First-principles data

non-crystalline InGaZnO4, In atom (neighbours O at 2.08, 2.12, 2.18, 2.19 and 2.24 Å; nearest metal Zn at 3.24 Å; 4.14 Å from the defect) at an O vacancy (charge +1; the missing O was bonded to 2 In, 1 Ga and 1 Zn; nearest metals In at 1.8 Å, In at 2.1 Å, Ga at 2.1 Å, Zn at 2.7 Å and In at 3.1 Å) by DFT (r2SCAN) (remark: a learned potential made the glass) → atomic s spin population ρ_s in the PAW sphere 0.003 electrons, p-projected spin density integrated over the atomic PAW sphere 0.000 electrons, spin-up minus spin-down d occupation in the atom's PAW sphere 0.000 electrons